Calculated properties

Q: What does DFT (PBE) give for the (110) surface plane of GeSe2 (I-42d, no. 122) (8.6 Å film)?
A: The ionization energy is 6.11 eV.

Q: What does HSE06@PBE give for a tin atom occupying a boron lattice site in a sheet of BN (under +1.6% of biaxial strain in its plane, 1 in 16) (remark: doubtful)?
A: The ionization energy is 5.98 eV.